Calculations on the (001) surface of Zr2MoSi6 in C222 (20.0 Å film) with DFT-LDA (remark: doubtful: it includes the strain energy of another functional's geometry) yield a surface energy σ of 2.01 J/m2.